Calculated properties

TiNbMo2N4 in Cm, at 3 GPa / GGA-PBEsol / volume: 9.8 A^3/atom